Computed values

With harmonic transition-state theory on RPBE//rev-vdW-DF2, we obtain for the surface reaction Si$_2$Cl$_6$* → SiCl$_2$SiCl$_3$* + Cl* on silicon-terminated NiSi$_2$(111) precovered with 5.2 CO/nm² (1.15 nm² cell) (remark: the surface itself rearranges; may be too fast, as any rise to the separated fragments isn't counted) a log10(s$_r$) at 300 °C, with s$_r$ the reactive sticking coefficient without blocking by the layer of -26.7. Calculations on *CH$_3$CH$_2$I → *C$_2$H$_5$ + *I on C$_6$H$_6$*-precovered Mo(110), 1.7 C$_6$H$_6$* nm⁻² (1.75 nm² cell) with harmonic transition-state theory on RPBE//rev-vdW-DF2 (remark: any barrier to entering the layer is left out; further bonds break past the saddle) yield a log10(s$_r$) at 300 °C, with s$_r$ the reactive sticking coefficient without blocking by the layer of -2.6. Calculations on the surface reaction CH$_3$CH$_2$OH_ads → CH$_3$CHOH_ads + H_ads on Ru(0001) with 11.8 × 10¹⁴ cm⁻² of preadsorbed F (1.02 nm² cell) with harmonic transition-state theory on r2SCAN+rVV10//rev-vdW-DF2 (remark: the same calculation in rev-vdW-DF2 missed its lab check on clean surfaces' barriers; any barrier to entering the layer is left out) yield a log10(s$_r$) at 300 °C, with s$_r$ the reactive sticking coefficient without blocking by the layer of -4.2. Calculations on the reaction SiH3N(CH3)2* → SiH2N(CH3)2* + H* on Si-terminated tetragonal MoSi2(112) precovered with 8.1 Cl per nm² (1.24 nm² cell) with harmonic transition-state theory on RPBE//rev-vdW-DF2 (remark: the layer has a lower arrangement that the search missed; the saddle has no imaginary mode on a rigid slab; the surface itself rearranges; may include a further rebuilding of the surface; may be too fast, as any rise to the separated fragments isn't counted) yield a log10(s$_r$) at 300 °C, with s$_r$ the reactive sticking coefficient without blocking by the layer of -26.6. With harmonic transition-state theory on optB88-vdW//rev-vdW-DF2, we obtain for the dissociation of adsorbed SiH$_3$N(CH$_3$)$_2$ into adsorbed N(CH$_3$)$_2$ and SiH$_3$ on the Co/Si-terminated CoSi(100) surface bearing 1.9 cyclopentadienyl (Cp) per nm² (1.56 nm² cell) (remark: the same calculation in rev-vdW-DF2 missed its lab check on clean surfaces' barriers; may be too fast, as any rise to the separated fragments isn't counted) a log10(s$_r$) at 300 °C, with s$_r$ the reactive sticking coefficient without blocking by the layer of 0.0. Calculations on the reaction Ir(MeCp)(cod)* → Ir(cyclo[C(CH2)CHCHCHCH])(cod)* + H* on Ir(111) precovered with 5.6 NH per nm² (1.61 nm² cell, cod: 1,5-cyclooctadiene) with harmonic transition-state theory on optB88-vdW//rev-vdW-DF2 (remark: the same calculation in rev-vdW-DF2 missed its lab check on clean surfaces' barriers; the layer has a lower arrangement that the search missed; the barrier may be too high, as the path starts above the reactants' lowest state; the search may have missed a lower arrangement of the layer; any barrier to entering the layer is left out; may be too fast, as any rise to the separated fragments isn't counted) yield a log10(s$_r$) at 300 °C, with s$_r$ the reactive sticking coefficient without blocking by the layer of -5.5. Calculations on cleavage of SiCl$_4$* into SiCl$_3$* + Cl* on a C54-type TiSi$_2$(111) slab terminated by Si and pre-covered by 10.3 Cl per nm² (1.36 nm² cell) with harmonic transition-state theory on r2SCAN+rVV10//rev-vdW-DF2 (remark: the same calculation in rev-vdW-DF2 missed its lab check on clean surfaces' barriers; the layer has a lower arrangement that the search missed; the barrier may be too high, as the path starts above the reactants' lowest state; the surface itself rearranges; counts from the reactant's rearranged layer; the top may be too high, as its layer is in a higher form than the reactant's; may include a further rebuilding of the surface; the barrier may be too low, as DFT didn't follow the whole path; may be too fast, as any rise to the separated fragments isn't counted) yield a log10(s$_r$) at 300 °C, with s$_r$ the reactive sticking coefficient without blocking by the layer of -19.9. With harmonic transition-state theory on rev-vdW-DF2, we obtain for the reaction AlH3(N(CH3)3)* → AlH2(N(CH3)3)* + H* on Al/Ir-terminated IrAl(110) precovered with 6.8 Cl per nm² (1.02 nm² cell) (remark: this method missed its lab check on clean surfaces' barriers; the saddle has no imaginary mode on a rigid slab; any barrier to entering the layer is left out; may be too fast, as any rise to the separated fragments isn't counted) a log10(s$_r$) at 300 °C, with s$_r$ the reactive sticking coefficient without blocking by the layer of 0.0.